DFT results

Formula  Symmetry  Case  Method  Remark  Ionization energy [eV]
InCu3O2  Cmce  (110) surface, 6.9 Å film  r2SCAN meta-GGA  -  4.64
orthorhombic ordered Sn0.5Ge0.5O2  No. 47  (100)-oriented surface, film thickness 7.6 Å  mTASK  -  6.66
trigonal Cs2CeCl6  No. 164  (0001)-oriented surface, film thickness 6.0 Å  HSE06 hybrid DFT  -  7.92
RbAuSeS2  C2/c  (100) surface, 12.1 Å film  DFT (PBEsol)  -  4.80
monoclinic Mg2Sn2GeO8  No. 12  (100)-oriented surface, film thickness 5.0 Å  HISS  -  8.93
tetragonal CaCl2  -  (101)-oriented surface, film thickness 13.9 Å  mBEEF  -  7.82
AsO2  -  nanosheet  optPBE-vdW  -  8.80
tetragonal AcZnPO  No. 129  (100)-oriented surface, film thickness 10.2 Å  HISS  -  4.30
orthorhombic FrLi2As  No. 59  (010)-oriented surface, film thickness 7.0 Å  HSE06 hybrid DFT  -  2.99
MgCd2Zn3S6  P31m  (10-10) surface, 11.7 Å film  LAK  -  6.57
tetragonal Cs2CaI4  No. 139  (100)-oriented surface, film thickness 15.1 Å  r2SCAN meta-GGA  -  5.67
tetragonal BaSr2CaSb2O  No. 107  (100)-oriented surface, film thickness 9.9 Å  DFT-LDA  -  2.16
Cu2SiS3  -  (010)-cut slab, around 11 Å in thickness, indices relative to the ordered structure's axes, outermost S exchanged for O  r2SCAN meta-GGA  -  4.53
PbSbO2I  P21/m  (110) surface, 11.0 Å film  HSE06 hybrid DFT  -  6.43
tetragonal KAuC2  No. 123  (110)-oriented surface, film thickness 14.9 Å  HSE06 hybrid DFT  -  5.56
triclinic CsS3  No. 2  (010)-oriented surface, film thickness 9.1 Å  rSCAN  -  4.32
tetragonal CaGa2SiN4  No. 121  (100)-oriented surface, film thickness 4.9 Å  r2SCAN meta-GGA  -  4.99
rhombohedral ordered Cd0.2Hg0.4Zn0.4S  No. 160  (11-20)-oriented surface, film thickness 8.0 Å  r2SCAN meta-GGA  -  6.12
chalcopyrite GaAs0.5Sb0.5  -  (110)-oriented surface, film thickness 6.3 Å  TASK  -  4.92
rhombohedral ordered In0.5Al0.5P0.5Sb0.5  No. 160  (11-20)-oriented surface, film thickness 10.5 Å  HSEsol+SOC  -  5.01
monoclinic InGa2As3  No. 5  (100)-oriented surface, film thickness 18.4 Å  DFT (PBEsol)  -  4.84
tetragonal In2GaPSb2  No. 119  (100)-oriented surface, film thickness 4.4 Å  DFT-LDA  -  4.80
Ag2HgGeS2Te2  Fmm2  (110) surface, 6.0 Å film  HSE06 hybrid DFT  -  5.97
tetragonal ordered Mg0.4Cd0.2Zn0.4Se  No. 119  (100)-oriented surface, film thickness 6.2 Å  r2SCAN+D4  -  5.79
monoclinic ordered In0.5Al0.5Cl3  No. 5  nanosheet, 3-layer-thick film  PBEsol+D3  -  7.69
monoclinic GaCl  No. 12  nanosheet, number of layers: 1  HSE06+D3  -  5.12
rhombohedral CsSrBr3  No. 148  (11-20)-oriented surface, film thickness 8.1 Å  HSE06 hybrid DFT  -  7.34
trigonal CsSrBiBr6  No. 149  (11-20)-oriented surface, film thickness 15.3 Å  HISS  -  7.68
BSe  Fmm2  sheet, 2 layers  DFT-LDA  doubtful: the result may owe much to the strain of another method's geometry  5.56
tetragonal LiAgMoO4  No. 82  (100)-oriented surface, film thickness 5.0 Å  r2SCAN meta-GGA  -  7.00
SnZrS3  Pnma  (010) surface, 5.5 Å film  HISS  -  6.61
Sc2GeTe  P63/mmc  (11-20) surface, 4.0 Å film  DFT-LDA  -  4.96